Calculated properties

PBEsol run on cubic SnBaO3 (Pm-3m) finished: lattice parameter a = 4.122 Å; vs lab value: a = 4.101 Å (cubic perovskite, powder, X-ray diffraction)
PBEsol run on Cs2AgInCl2F4 (I4/mmm) finished: atomic volume = 22.6 Å³ per atom
PBE run on Ga2ZnSe4 (I-4), Sb_Zn, under +3% of biaxial strain in the (001) plane, 1 in 5 (remark: doubtful) finished: substitution energy = 2.55 eV
LDA run on VZr3N4 (P4/mmm), Pb_V, 1 in 4 (remark: doubtful: it includes the strain energy of another functional's geometry) finished: substitution energy = 4.40 eV